{"compound": "pristine Ru(0001)", "system": "surface Ru atom (bonded to 9 Ru, and to Cl of the adsorbate; level with the adsorbate-free surface's top heavy atom; one of 3 alike) beside reacted SiHCl3 (split into Cl2Si (on Ru), H (on Ru) and Cl (on Ru)), surface coverage 0.99 nm⁻²", "method": "r²SCAN+rVV10", "remark": "other products may be lower", "smallest bonded Ru–Ru distance [angstrom]": 2.58, "longest Ru–Ru bond length [angstrom]": 2.71, "Ru–Cl bond length to the adsorbate [angstrom]": 2.48}